crystal	system	functional	remark	solution energy (taking up hexagonal La2O3 and HF and giving off monoclinic HfO2 and H2O) [eV per La]	change on doping in the vacuum-level step (face near the dopants minus far face) [eV]
free-standing HfO2 slab (parent phase: monoclinic P21/c, orientation: (-111), cation layers: 6)	bare, doped with 1 La for Hf and 1 F for O per 44 Å² cell, dopants in the outermost cation layer	LDA on r²SCAN+rVV10 geometries	not checked against measurements	-2.529	-0.95